Simulation summary

Task: estimate the scalar-relativistic r2SCAN result for an isolated pair of neutral H and Kr atoms (lowest electronic state found, relative to the separate atoms) (remark: not checked against measurements).
Answer: interaction energy at a separation of 0.6 Å 58.06 eV, interaction energy at a separation of 0.7 Å 35.53 eV, interaction energy at a separation of 0.8 Å 22.23 eV, interaction energy at a separation of 0.9 Å 14.38 eV, interaction energy at a separation of 1 Å 9.656 eV and interaction energy at a separation of 1.1 Å 6.696 eV

Task: estimate the a collision-limit estimate on ωB97M(2)//PBE0-D3(BJ) with Lindemann falloff result for the gas-phase reaction CH2NCCH → CH2N + CHC (remark: not checked against measurements).
Answer: log10 of the upper-bound rate coefficient in s⁻¹ (300 °C, 100 Pa N₂ buffer gas) -23.6

Q: What does PW6B95-D3(BJ)//ωB97X-D3(BJ) give for an intermediate of the gas-phase ligand exchange SiF4 + Al(CH3)2Cl → SiClF3 + Al(CH3)2F (singlet, with both the old and the new bonds) (remark: not checked against measurements)?
A: The enthalpy minus the summed enthalpies of the isolated reactants, all at 298 K is 6.5 kJ/mol.

Task: estimate the G0W0@r2SCAN + r2SCAN relaxation energies result for W at an interstitial site in CaF₂ in Fm3̄m (remark: a lower state may be missing; spin-orbit coupling matters here, and is left out; less sure for a partly filled d or f shell; the host's gap may be too narrow; not converged with the cell's size; not checked against measurements).
Answer: donor level (0/+) above Ev 9.04 eV

Task: estimate the r2SCAN+rVV10//rev-vdW-DF2 result for the elementary reaction Al(CH₃)₂Cl* → Al(CH₃)Cl* + CH₃* on the Al-terminated (001) surface of θ-phase CuAl₂ with copper preadsorbed at 21.9 atoms/nm² (surface cell area 1.46 nm²) (remark: the same calculation in rev-vdW-DF2 missed its lab check on clean surfaces' barriers; the surface itself rearranges; the layer rearranges into a lower form than its reference; an adsorbed state may be short-lived; it may split as it lands; the layer has a lower arrangement that the search missed; the barrier may be too high, as the path starts above the reactants' lowest state; counts from the reactant's rearranged layer; the top may be too high, as its layer is in a higher form than the reactant's; the layer is metastable).
Answer: energy barrier for the surface reaction from the adsorbed initial state 0.57 eV

Task: estimate the r2SCAN+rVV10//rev-vdW-DF2 result for CH₃C(O)₂N* → CH₃C(O)O* + N* on Cu(111) (remark: the same calculation in rev-vdW-DF2 missed its lab check).
Answer: energy barrier for the surface reaction from the adsorbed initial state 0.32 eV

Q: What does transition-state theory on HSE06-D3(BJ)//r2SCAN+rVV10 give for the reaction H* + H* → H2(g) (recombinative desorption) at neighbouring atoms of two dimers in one row (Ge-H and Ge-H) on otherwise clean Si(001)-2×1, with its top three layers of Ge (2.36 nm² cell) (remark: r2SCAN+rVV10 missed its lab check on barriers; a state with two lone dangling bonds may have a lower, spin-polarized form; its electronic state is in doubt)?
A: The log10[k(400 °C)/s⁻¹] is -1.0, the log10[k(600 °C)/s⁻¹] is 2.5, the log10[k(800 °C)/s⁻¹] is 4.7 and the log10[k(1000 °C)/s⁻¹] is 6.2.

Task: estimate the DFT-r2SCAN result for an H atom (neighbours Ga at 1.71 Å (which has 2 O), Ga at 1.77 Å (3 O); nearest O at 2.70 and 2.72 Å) at an O vacancy holding one H (charge 0; as H on metal; the missing O was bonded to 2 Ga and 1 Zn; nearest metals Ga at 1.7 Å, Ga at 1.8 Å, Zn at 3.1 Å, Zn at 3.4 Å and In at 3.8 Å) in InGaZnO₄ (amorphous, low density, 5.24 g/cm³) (remark: a learned potential made the glass; this form is never the stable one in HSE06).
Answer: s-orbital spin population in the atom's PAW sphere 0.025 electrons

Q: What does PBE0-D3(BJ) give for gaseous TiCp(NEt2)3?
A: The d_min(Ti-C), central atom to ligand is 2.406 angstrom, the longest titanium-carbon distance from centre to ligand is 2.433 angstrom, the d_min(Ti-N), central atom to ligand is 1.919 angstrom, the longest titanium-nitrogen distance from centre to ligand is 1.935 angstrom, the IAO atomic charge at the Ti centre is 1.30 e and the QTAIM charge on the central Ti is 2.04 e.

Task: estimate the DFT-r2SCAN result for Sn on Si's site next to interstitial Na in diamond cubic Si in Fd-3m (charge +1) (remark: such values missed their lab check; one k-point can split like atoms by about 0.3 eV; the frozen core may make Si's shifts 10 to 20% too large).
Answer: initial-state Si 2p BE shift vs. the perfect crystal (avg. of 2 atoms, 2.2 Å from defect center) 0.43 eV, initial-state Si 2p BE shift vs. the perfect crystal (avg. of 4 atoms, 3.2 Å from defect center) 0.42 eV, mean Si 2p BE shift vs. defect-free bulk in the initial-state approximation (2 atoms 3.5 Å from the defect centre, lower-valued of 2 groups at this distance) 0.17 eV, silicon 2p initial-state chemical shift in binding energy, referenced to the perfect lattice and averaged over the 2 atoms in the higher-valued of 2 distinct sets lying 3.5 Å from the centre of the defect 0.57 eV, ΔEB(Si 2p) w.r.t. perfect bulk (initial-state approx., 1 atom, 4.2 Å from defect center) 0.44 eV and initial-state Si 2p BE shift vs. the perfect crystal (avg. of 3 atoms, 4.9 Å from defect center) 0.21 eV

Q: What does r2SCAN+rVV10 give for a free-standing (110) slab of polar orthorhombic (Pca21) HfO₂ with 8 cation layers (polar axis ∥ c, biaxial strain ε = -1.5%, uncapped) (remark: this method missed its lab check)?
A: The surface relaxation of the metal-layer spacing d_1,2 compared with the bulk crystal (first layer outermost, mean of both surfaces) is -16.3 %, the surface relaxation of the metal-layer spacing d_2,3 compared with the bulk crystal (first layer outermost, mean of both surfaces) is 7.3 %, the surface relaxation of the metal-layer spacing d_3,4 compared with the bulk crystal (first layer outermost, mean of both surfaces) is -5.0 % and the surface relaxation of the metal-layer spacing d_4,5 compared with the bulk crystal (first layer outermost, mean of both surfaces) is 2.9 %.

Q: What does rev-vdW-DF2 give for the Rh(CO)(a) → Rh(a) + CO(a) step on the Rh(111) slab with a pre-existing O adlayer of 7.9 atoms per nm² (surface cell area 1.01 nm²) (remark: the layer rearranges into a higher form than its reference, and a lower one may exist; the search may have missed a lower arrangement of the layer)?
A: The Rh-C bond length in the transition state (breaking bond) is 2.73 angstrom, the rigid-slab imaginary frequency at the first-order saddle point, given as a positive number is 37 1/cm, the Bader charge on the adsorbate in the transition state (net) is 0.13 e and the ZPE correction to Ea,fwd is -0.03 eV.

Task: estimate the rev-vdW-DF2 result for an adlayer of IrCp on Ir(211) (surface cell area 1.82 nm²) (remark: not checked against measurements).
Answer: average formation energy per adsorbed species at 0.5 per square nanometre, referred to solid iridium and the gases CH₄ and H₂ 3.76 eV, average formation energy per adsorbed species at 1.1 per square nanometre, referred to solid iridium and the gases CH₄ and H₂ 3.81 eV, average formation energy per adsorbed species at 1.6 per square nanometre, referred to solid iridium and the gases CH₄ and H₂ 3.90 eV, average formation energy per adsorbed species at 2.2 per square nanometre, referred to solid iridium and the gases CH₄ and H₂ 3.93 eV, average formation energy per adsorbed species at 2.7 per square nanometre, referred to solid iridium and the gases CH₄ and H₂ 4.08 eV and average formation energy per adsorbed species at 3.3 per square nanometre, referred to solid iridium and the gases CH₄ and H₂ 4.31 eV

Task: estimate the r2SCAN+rVV10//rev-vdW-DF2 result for CH₂CH* → C₂H₂* + H* on Ru(101̄5) (remark: the same calculation in rev-vdW-DF2 missed its lab check).
Answer: energy barrier for the surface reaction from the adsorbed initial state 0.36 eV

Q: What does rev-vdW-DF2 on r2SCAN+rVV10 geometries give for one Co atom on free-standing pristine hexagonal bilayer SiO2 (remark: not checked against measurements)?
A: The through-sheet diffusion barrier from where the atom lands is 0.01 eV and the cross-layer diffusion barrier from the global-minimum site is 0.03 eV.

Task: estimate the DFT-r2SCAN result for a suspended (110)-oriented film, 1.47 nm in thickness, of RhAl in Pm3̄m (7 ML thick) (remark: this method missed its lab check on elements' work functions).
Answer: electron work function 4.94 eV

Q: What does rev-vdW-DF2 give for Si₃H₈ on Ni-terminated δ-Ni₂Si(100), indexed with b < a < c (remark: an adsorbate has partly split)?
A: The ΔZPVE on adsorption is -0.04 eV, the sum of net atomic Bader charges over the adsorbate is 0.21 e, the change in work function due to adsorption of one adsorbate per 1.05 nm² is 0.01 eV and the highest-frequency harmonic mode of the adsorbate is 2119 1/cm.

Task: estimate the DFT-HSE06 result for a Li-on-Ga substitution in GaN (μ_tot(q = -1) = 1 μB, μ_tot(q = -2) = 0 μB).
Answer: mass-weighted atomic displacement between the relaxed -1 and -2 charge states 1.80 amu^½ Å and largest atom displacement on changing charge state, -1/-2 0.24 angstrom

Task: estimate the DFT-r2SCAN result for Mo at an interstitial site in α-TeO₂ (remark: this charge state isn't settled).
Answer: shortest Mo–O bond length, q = +6 1.70 angstrom, shortest Mo–O bond length, q = +5 1.75 angstrom, shortest Mo–O bond length, q = +4 1.74 angstrom, shortest Mo–O bond length, q = +3 1.79 angstrom, shortest Mo–O bond length, q = +2 1.76 angstrom and shortest Mo–O bond length, q = 0 1.89 angstrom

Task: estimate the DD-PBE0 on HSE06 geometries result for a vacancy of N next to a vacancy of Si in beta-Si3N4 in P63/m (charge 0, spin 1/2, on the N site with 3 Si at a mean 1.73 Å, about Cs symmetry, nucleus: Si with 4 N at 1.70 to 1.77 Å, 3.41 Å from the atom with the most spin, mean of 2 alike) (remark: the isotropic part lacks core polarization).
Answer: ²⁹Si a_iso 2.35 MHz and axial spin-dipolar term b of the ²⁹Si A-tensor (A∥ = a_iso + 2b) -0.38 MHz

Task: estimate the a collision-limit estimate on CCSD(T)//PBE0-D3(BJ) result for the gas-phase reaction HfEt4 → HfEt3 + Et (remark: not checked against measurements).
Answer: upper limit of log10 k∞ (k∞ in s⁻¹) at 200 °C -15.7, upper limit of log10 k∞ (k∞ in s⁻¹) at 300 °C -9.6 and upper limit of log10 k∞ (k∞ in s⁻¹) at 400 °C -5.3

Task: estimate the DFT-r2SCAN result for a H–F defect pair (Hᵢ–F_{O}) in alpha-quartz GeO₂ (lowest-energy structure taken separately for each charge) (remark: the pair may not be bound; not checked against measurements).
Answer: transition level (0/2+) above Ev 2.53 eV, ∂(ε(+2/0) − E_VBM)/∂P 54 meV/GPa and pressure coefficient of EC − ε(+2/0) -12 meV/GPa

Task: estimate the r2SCAN+rVV10//rev-vdW-DF2 result for the MoF₆–MoSi₂(110) adsorption system (tetragonal substrate, molybdenum/silicon surface termination) (remark: the same calculation in rev-vdW-DF2 missed its lab check).
Answer: E_ads (negative if bound) -2.55 eV and ΔEf (vs. Mo(s), HF(g), H₂(g)) -4.09 eV

Task: estimate the r2SCAN-D4//ωB97X-D3(BJ) result for the gas-phase electron-impact dissociative ionization GeCl₃(OSiH₃) + e⁻ → Cl⁺ + GeCl₂(OSiH₃) + 2e⁻ (remark: not checked against measurements).
Answer: thermodynamic threshold energy at 0 K 16.82 eV